First-principles data

formula; system; functional; remark; initial-state O 1s binding-energy shift (relative to its element's mean in the defect-free film) [eV]; initial-state O 1s binding-energy shift (relative to the same atom without the defect) [eV]
amorphous InGaZnO4 (cooled at 270 K/ps); "O atom (bonded to 1 In, 1 Ga and 1 Zn; 3.12 Å from the defect) at an O vacancy (charge +2; the missing O was bonded to 1 In, 1 Ga and 1 Zn; nearest metals In at 2.6 Å, Zn at 2.7 Å, Zn at 2.8 Å, Ga at 2.9 Å and In at 3.1 Å)"; DFT-r2SCAN; "not checked against measurements; a learned potential made the glass; includes a lasting rearrangement of the glass; without the cell's charged background, about 0.2 eV higher per unit of positive charge; with the core hole its sign may differ"; 0.21; 0.21